Calculated properties

c-indium oxide, Ga–Zn complex (GaIn–ZnIn), charge 0, spin 1/2, on the In site with 6 O at a mean 2.18 Å and the In site with 6 O at a mean 2.19 Å, about C1 symmetry, nucleus: In with 6 O at 2.13 to 2.31 Å, 2.31 Å from the atom with the most spin
functional: HSE06
remark: a lower, rearranged state exists; the isotropic part lacks core polarization
smallest-magnitude principal component of the indium-115 hyperfine interaction: -45.8 MHz
intermediate-magnitude principal value of the ¹¹⁵In hyperfine tensor: -47.6 MHz
principal ¹¹⁵In hyperfine coupling constant of largest magnitude: -53.6 MHz